Calculated properties

the gas-phase protolysis SiHI2CH3 + HI → SiHI3 + CH4 was studied in CCSD(T)//ωB97X-D3(BJ), where its ΔH_rxn at 298 K equals -64.5 kJ mol⁻¹.
Within ωB97M-V//ωB97X-D3(BJ), the gas-phase oxidative addition Ir(acac)(cod) + N2H4 → Ir(acac)(NH2)2(cod) (acac: acetylacetonate, cod: 1,5-cyclooctadiene) (remark: this method missed its lab check on transition metals' reaction enthalpies) is found to have a ΔH_rxn at 298 K of -37.2 kJ mol⁻¹, a molar Gibbs energy change on reaction at 100 °C and a pressure of 1 bar of 28.4 kJ mol⁻¹, a molar Gibbs energy change on reaction at 200 °C and a pressure of 1 bar of 45.5 kJ mol⁻¹, a molar Gibbs energy change on reaction at 300 °C and a pressure of 1 bar of 62.3 kJ mol⁻¹ and a molar Gibbs energy change on reaction at 400 °C and a pressure of 1 bar of 78.7 kJ mol⁻¹.
the reaction of Ni(CH₂CHCH₂)₂ with CH₃CH₂OH to form Ni(CH₂CHCH₂)(CH₃CH₂O) and CH₃CHCH₂ in the gas phase was studied in PW6B95-D3(BJ)//ωB97X-D3(BJ) (remark: the same calculation in ωB97M-V missed its lab check on transition metals' reaction enthalpies), where its ΔH_rxn at 298 K equals 59.8 kJ mol⁻¹.
Within r²SCAN-D4//ωB97X-D3(BJ), the gas-phase ligand exchange NiCl2 + SiH2I2 → NiClI + SiH2ClI (remark: not checked against measurements) is found to have a ΔH_rxn at 298 K of -36.4 kJ mol⁻¹.
the gas-phase protolysis WF3I3 + HI → WF2I4 + HF was studied in CCSD(T)//ωB97X-D3(BJ) (remark: the same calculation in ωB97M-V missed its lab check on transition metals' reaction enthalpies), where its ΔH_rxn at 298 K equals 11.7 kJ mol⁻¹.
Within ωB97M-V//ωB97X-D3(BJ), the gas-phase silylation Ru(acac)2(CO)2 + SiH2Cl2 → Ru(SiHCl2)(acac)(CO)2 + Hacac (Hacac: acetylacetone (enol), acac: acetylacetonate) (remark: not checked against measurements) is found to have a ΔH_rxn at 298 K of -5.9 kJ mol⁻¹, a molar Gibbs energy change on reaction at 100 °C and a pressure of 1 bar of -14.9 kJ mol⁻¹, a molar Gibbs energy change on reaction at 200 °C and a pressure of 1 bar of -17.5 kJ mol⁻¹, a molar Gibbs energy change on reaction at 300 °C and a pressure of 1 bar of -20.0 kJ mol⁻¹ and a molar Gibbs energy change on reaction at 400 °C and a pressure of 1 bar of -22.6 kJ mol⁻¹.
the abstraction SiH(CH₃)₃(g) + CH₃(g) → Si(CH₃)₃(g) + CH₄(g) was studied in ωB97M-V//ωB97X-D3(BJ), where its ΔH_rxn at 298 K equals -39.0 kJ mol⁻¹, its molar Gibbs energy change on reaction at 100 °C and a pressure of 1 bar equals -37.6 kJ mol⁻¹, its molar Gibbs energy change on reaction at 200 °C and a pressure of 1 bar equals -36.9 kJ mol⁻¹, its molar Gibbs energy change on reaction at 300 °C and a pressure of 1 bar equals -35.9 kJ mol⁻¹ and its molar Gibbs energy change on reaction at 400 °C and a pressure of 1 bar equals -34.7 kJ mol⁻¹.
Within CCSD(T)//ωB97X-D3(BJ), the gas-phase addition WOF4 + HF → W(OH)F5 (remark: not checked against measurements) is found to have a ΔH_rxn at 298 K of -14.9 kJ mol⁻¹.
Within r²SCAN-D4//ωB97X-D3(BJ), the gas-phase protolysis Al(C2H5)(OH)2 + H2O → Al(OH)3 + C2H6 is found to have a ΔH_rxn at 298 K of -144.0 kJ mol⁻¹.
Within PBE0-D3(BJ)//ωB97X-D3(BJ), the gas-phase ligand exchange Hf(N(CH₃)₂)4 + BCl₃ → Hf(N(CH₃)₂)3Cl + BCl₂N(CH₃)₂ (remark: not checked against measurements) is found to have a ΔH_rxn at 298 K of -183.0 kJ mol⁻¹.
Within r²SCAN-D4//ωB97X-D3(BJ) (ωB97X-V for some structures), the gas-phase addition WOF4 + SiH3N(CH3)2 → W(N(CH3)2)(SiH3O)F4 (remark: not checked against measurements) is found to have a ΔH_rxn at 298 K of -90.5 kJ mol⁻¹.
Co(acac)2(g) + Cl(g) → Co(CH₃C(O)CHC(CH₂)O)(acac)(g) + HCl(g) (acac: acetylacetonate) was studied in PBE0-D3(BJ)//ωB97X-D3(BJ) (remark: the same calculation in ωB97M-V missed its lab check on transition metals' reaction enthalpies), where its ΔH_rxn at 298 K equals -45.5 kJ mol⁻¹.